DFT results

r2SCAN+U run on K4CaCu2O4 (P41212) finished: calculated density = 3.08 g/cm3, decomposition energy (negative if stable) = 95 meV atom⁻¹
r2SCAN+D4 run on Bi3As5O12 (P1) finished: low-frequency dielectric constant = 13